Calculated properties

Task: estimate the AM05 result for rhombohedral MgHg₆Te₇ in R3m.
Answer: formation energy per atom -0.29 eV/atom

Task: estimate the r²SCAN result for monoclinic Rh₃Co₄Ni in Pm (remark: doubtful: it includes the strain energy of another functional's geometry).
Answer: formation energy per atom 0.03 eV/atom

Q: What does AM05 give for tetragonal AgLiIn₂Te₄ in I-4 (remark: doubtful: it includes the strain energy of another functional's geometry)?
A: The formation energy per atom is -0.40 eV/atom.

Q: What does rVV10 give for orthorhombic Al₂B₄N₃As₃ in Amm2?
A: The formation energy per atom is -0.15 eV/atom.

Task: estimate the r²SCAN result for tetragonal Hf₄TiBN₄ in I4/m.
Answer: formation energy per atom -1.77 eV/atom

Task: estimate the r²SCAN result for trigonal Hg₅ZnS₂Te₄ in P3m1.
Answer: formation energy per atom -0.24 eV/atom

Task: estimate the LDA result for La4AlSbSe2 in P2/m (remark: doubtful: it includes the strain energy of another functional's geometry).
Answer: formation energy per atom -1.35 eV/atom

Task: estimate the SG4 result for In7N2P5 in I-4m2.
Answer: formation energy per atom 0.01 eV/atom

Task: estimate the PBEsol result for monoclinic Ti₅NbC₂ in Pm.
Answer: formation energy per atom -0.43 eV/atom

Q: What does LDA give for monoclinic Sn₃GeSi₈ in Cm (remark: doubtful: it includes the strain energy of another functional's geometry)?
A: The formation energy per atom is 0.21 eV/atom.

Q: What does PBEsol give for In6NPAs4 in Pm?
A: The formation energy per atom is -0.09 eV/atom.

Task: estimate the r²SCAN result for orthorhombic Zr₂VRh₃ in Immm.
Answer: formation energy per atom -0.68 eV/atom